## hydroxylated wurtzite ZnO(0001) (5.6 bridging OH/nm²), surface O atom (bonded to H and Zn, and to Sn of the adsorbate; donating an H bond to O; 0.6 Å above the adsorbate-free surface's top heavy atom) beside the adsorbed product of the step O-H* + SnBr4 → O-SnBr3* + HBr, coverage 0.92 per nm²
r2SCAN ΔSCF on r2SCAN+rVV10 geometries results
remark: its lab check passed, but had no case like this; the slab has an unscreened polarization field; the product may have lower forms
O 1s XPS shift due to final-state effects, measured from the substrate's own peak: 0.60 eV